Crystal  Space group  Case  Method  Result
Ba2TeSe  #166  (10-11) surface, half a layer of Se termination above Ba  r2SCAN+rVV10  shift of the outer Se atoms toward the vacuum, relative to the slab midplane -0.29 Å
Y2AlSi2  #71  (011) surface, half a layer of Al termination above YSi  r2SCAN  shift of the outer Al atoms toward the vacuum, relative to the slab midplane -0.33 Å
Ba3Lu2O7  #139  (101) surface, half a layer of Ba termination above O  r2SCAN  shift of the outer Ba atoms toward the vacuum, relative to the slab midplane -0.24 Å
Sr2Ni(SeO3)3  P-1  (1-10) surface, ending in O over SeO  r2SCAN+U  shift of the outer O atoms toward the vacuum, relative to the slab midplane -0.39 Å
Ta2MoO6  C2/m  (100) surface, ending in Mo over O  r2SCAN  shift of the outer Mo atoms toward the vacuum, relative to the slab midplane -0.10 Å
beta-BeO  -  (110) surface, half a layer of Be2O2 termination above Be  r2SCAN  shift of the outer Be atoms toward the vacuum, relative to the slab midplane -0.31 Å; shift of the outer O atoms toward the vacuum, relative to the slab midplane -0.12 Å
Ba6Ga5N  #167  (10-11) surface, half a layer of N termination above Ga  r2SCAN  shift of the outer N atoms toward the vacuum, relative to the slab midplane -0.14 Å
RhAsS  #29  (010) surface, S termination above Rh  r2SCAN  shift of the outer S atoms toward the vacuum, relative to the slab midplane -0.02 Å